Compound, Symmetry, System, Functional, Remark, Theoretical band-gap energy [eV]
B2Al2NP3, C2, -, DFT (LDA), -, 0.2
Ge3Si4C7, R3m, -, vdW-DF3-opt2, -, 1.8
Ba2ScO3Cl, P4/nmm, -, hybrid DFT (HSE06), -, 5.0
AlCu2, P-3m1, -, HISS, -, 0.0
stannite-type SnCdCu2Te4, -, uniaxial strain ∥ [100]: +2.25%, hybrid DFT (HSE06), -, 0.7
AgGa5S8, F-43m, lattice fixed to that of Sc5AgS8, DFT (r2SCAN), doubtful: the gap is so narrow that the bands may be crossed or inverted, 0.0
CoSn4, Ccce, on the lattice of AuSn4, PBEsol+DMFT, -, 0.0
ZnInAs2, P2/m, -, BEEF-vdW, -, 0.0